AlCuRhSc (F4̄3m, No. 216), (110) facet, 13.1 Å film / SG4 (remark: doubtful: it includes the strain energy of another functional's geometry) / surface energy γ 1.60 J/m^2
3R-CaGe2 (R-3m), (11-20) surface, 5.9 Å film / PET-OMAD-S (machine-learned potential) / surface energy γ 0.90 J/m^2
D019 Ir₃Mo, (0001) facet, 4.4 Å film / PBEsol / surface energy γ 2.82 J/m^2
Hf2NbVN4 (Cm), (010) surface, 7.8 Å film / HSE06 (remark: doubtful: it includes the strain energy of another functional's geometry) / surface energy γ 2.70 J/m^2